DFT results

According to ωB97M-V/SMD//B3LYP-D4, the intermediate in the aqueous oxidation of the Ge-Sn bond of GeH2(OH)-SnH3 (a cluster model of GeSn) by H2O2 (3 further explicit waters, etchant at 1 mol/L, multistep oxidation; at this point: adduct) has a Ge-Sn Wiberg bond order (bond to the leaving group) of 0.92, an intrinsic atomic orbital charge on the central Ge of 0.59 e and an intrinsic atomic orbital charge on the leaving Sn of 0.49 e.